At the DFT (LDA) level, Sb2Ti4O11 (space group C2/m) shows an enthalpy of formation of -2.79 eV per atom.
According to PBEsol+U, AuCrO2 (space group Cmcm) has a net spin moment of 0.00 μB/atom.
According to DFT (LDA), NbAuIn2 (space group P4/mmm) (on the lattice of NbCuIn2) has a N(E) within ~0.2 eV of EF of 0.357 states/eV per atom and a mean Fermi speed of 4.688 10⁵ m/s.
At the M05 level, Be2HgSSe2 (space group Cmc21) shows a calculated minimum vertical band gap of 3.974 eV.
At the optB86b-vdW level, HfAg2 (space group P6/mmm) shows a min. optical phonon freq. at Γ (imag. as negative) of 50.04 cm⁻¹.
At the MACE-MPA-0+D3(BJ) (machine-learned potential) level, Ba2MgSeO6 (space group Fm-3m) shows a bulk modulus K of 133 GPa.
At the HISS level, Ti4AuCu (space group P4/mmm) shows a N(E) within ~0.2 eV of EF of 0.275 states/eV per atom.
At the hybrid DFT (HSE06) level, Ti3V2WRh3Ga3 (space group Imm2) shows a net spin moment of 0.66 μB/atom.